DFT results

PdNi2Ge4 (R-3m) was studied in PET-OMat-S (machine-learned potential) (remark: without LO-TO splitting), where its maximum zone-center phonon frequency (no LO-TO splitting) equals 250 cm-1.

Mo5RuGe2 (P-4m2) was studied in DFT-PBEsol (remark: without LO-TO splitting), where its maximum zone-center phonon frequency (no LO-TO splitting) equals 285 cm-1.